Computed values

[r²SCAN] Al9 Au1 Pd5 [P31m, #157], intermediate defect pair: a-axis length = 7.331 angstrom, c-axis lattice parameter = 10.38 angstrom, minimum distance between the two gold atoms = 4.233 angstrom
[GGA-PBEsol] Mg3CdF8 [Cmcm], Na substituting for Mg (site 2 of 2), 1 in 6: a-axis length = 6.362 angstrom, b-axis length = 13.75 angstrom, c-axis lattice parameter = 6.795 angstrom, ⟨dNN⟩ (dopant site, 6-fold coordination) = 2.207 angstrom, per-atom volume change ΔV/V0 = 3.289 %
[GGA-PBE] Hf5 N7 Ti1 Zr1 [R3m, #160]: a-axis length = 3.196 angstrom, c-axis lattice parameter = 54.69 angstrom
[r²SCAN] C1 Hf4 N2 [I-4m2, #119]: a-axis length = 4.547 angstrom, c-axis lattice parameter = 9.178 angstrom
[GGA-PBEsol] IrNiAs [P4/nmm]: a-axis length = 3.603 angstrom, c-axis lattice parameter = 6.075 angstrom
[GGA-PBEsol] Cu1 Fe5 Se6 [P-3m1, #164], phosphorus dopant on a selenium site (P_Se) (site 3 of 3), 16.7% P substitution: a-axis length = 3.571 angstrom, c-axis lattice parameter = 15.23 angstrom, ⟨dNN⟩ (dopant site, 6-fold coordination) = 2.350 angstrom, per-atom volume change ΔV/V0 = -3.887 %
[GGA-PBE] Al1 Au1 S2 [P6_3/mmc, #194], cadmium dopant on a gold site (Cd_Au), 12.5% Cd substitution: a-axis length = 3.579 angstrom, c-axis lattice parameter = 14.40 angstrom, ⟨dNN⟩ (dopant site, 2-fold coordination) = 2.551 angstrom, per-atom volume change ΔV/V0 = 0.626 %
[GGA-PBEsol] C1 Ge2 Si1 [Cm, #8]: a-axis length = 11.62 angstrom, b-axis length = 3.549 angstrom, c-axis lattice parameter = 6.297 angstrom